dissociative electron attachment to gas-phase InHBr yielding Br⁻ and InH / B2GP-PLYP-D3(BJ)//ωB97X-D3(BJ) (remark: not checked against measurements) / minimum energy thermochemically required for the reaction at 0 K: -1.04 eV
gas-phase dissociative ionization e⁻ + SnH2(OMe) → SnH(OMe)⁺ + H + 2 e⁻ / ωB97M-V//ωB97X-D3(BJ) (remark: not checked against measurements) / minimum energy thermochemically required for the reaction at 0 K: 10.08 eV
the gas-phase dissociative electron attachment e⁻ + GeMe3Cl → GeMe3⁻ + Cl / B2GP-PLYP-D3(BJ)//ωB97X-D3(BJ) (remark: not checked against measurements) / minimum energy thermochemically required for the reaction at 0 K: 3.31 eV
the gas-phase ion-pair formation e⁻ + tBuOH → (CH3)2COH⁺ + CH3⁻ + e⁻, parent molecule: tert-butanol / ωB97M-V//ωB97X-D3(BJ) (remark: not checked against measurements) / minimum energy thermochemically required for the reaction at 0 K: 9.60 eV
dissociative electron attachment to gas-phase HfF2Cl2 yielding F⁻ and HfFCl2 / B2GP-PLYP-D3(BJ)//ωB97X-D3(BJ) (remark: not checked against measurements) / minimum energy thermochemically required for the reaction at 0 K: 3.52 eV
electron-impact fragmentation of RuF3Cl gas into the cation RuF3⁺ and the atomic anion Cl⁻ / CCSD(T)//ωB97X-D3(BJ) (remark: not checked against measurements; some of this molecule's thresholds have a large triples correction; a ground state's spin is unsure) / minimum energy thermochemically required for the reaction at 0 K: 9.57 eV
gas-phase dissociative electron attachment e⁻ + Si2H5(NiPr2) → SiH3SiH2NCH(CH3)2⁻ + iPr, parent molecule: (diisopropylamino)disilane / CCSD(T)//ωB97X-D3(BJ) (remark: not checked against measurements) / minimum energy thermochemically required for the reaction at 0 K: 1.36 eV
gas-phase dissociative electron attachment e⁻ + ZrCl3(NMe2) → ZrCl3 + NMe2⁻ / ωB97M-V//ωB97X-D3(BJ) (remark: not checked against measurements) / minimum energy thermochemically required for the reaction at 0 K: 3.35 eV